Calculated properties

Compound	Symmetry	Method	Result	measured
hexagonal vanadium diboride	-	optB86b-vdW	polycrystalline shear modulus G 244 GPa; effective isotropic Young modulus Y 570 GPa; ν_iso 0.170; C11 685 GPa; C12 122 GPa; C13 129 GPa	Young's modulus = 510 GPa
BaNd2ZnO5	I4/mcm	r²SCAN+rVV10	static k value 22	static permittivity = 22.6 (ceramic, at 8.9 GHz)